With optPBE-vdW, we obtain for a Ta-on-Ca substitution (Ta_Ca) in Pd2CaP2 (P2/m, #10) (1 out of 6) an average DOS within approximately ±0.4 eV of the Fermi level of 0.404 states/eV per atom.
With vdW-DF2, we obtain for neutral antisite Ga on the Sc sublattice (Ga_Sc) (next to 3 N) in Ga2Sc4CN (P-3m1, #164) (supercell of 32 atoms) an average DOS within approximately ±0.4 eV of the Fermi level of 0.461 states/eV per atom.
Calculations on a Ta-on-W substitution (Ta_W) in Al5W (P6322, #182) (1 out of 6) with TPSS yield an average DOS within approximately ±0.4 eV of the Fermi level of 0.187 states/eV per atom.
Calculations on a Cu-on-Au substitution (Cu_Au) (14-fold site) in Au8Ni4Ca (C2/m, #12) (1 out of 16) with r²SCAN+SOC yield an average DOS within approximately ±0.4 eV of the Fermi level of 0.729 states/eV per atom.
Calculations on InTa4Se4S4 (F-43m, #216) with HSE06 hybrid DFT yield an average DOS within approximately ±0.4 eV of the Fermi level of 0.521 states/eV per atom.
With DFT (PBEsol), we obtain for a neutral missing C atom (v_C) (next to 6 Mo) in Al2Mo3NbC2 (P3m1, #156) (supercell of 32 atoms) an average DOS within approximately ±0.4 eV of the Fermi level of 0.461 states/eV per atom.
With r2SCAN meta-GGA, we obtain for neutral antisite Fe on the Pd sublattice (Fe_Pd) (next to 12 Pd) in Pd7Fe (Fm-3m, #225) (supercell of 32 atoms) an average DOS within approximately ±0.4 eV of the Fermi level of 0.892 states/eV per atom, a DOS spin polarization near E_F of -45.17 %, a net magnetic moment of the simulation cell (spin only) of 26.6 μB and a largest atomic spin magnetic moment of 3.630 μB.
Calculations on a Ca-on-Rh substitution (Ca_Rh) in RhTi2 (I4/mmm, #139) (x_Ca = 20%) with DFT-LDA yield an average DOS within approximately ±0.4 eV of the Fermi level of 0.979 states/eV per atom.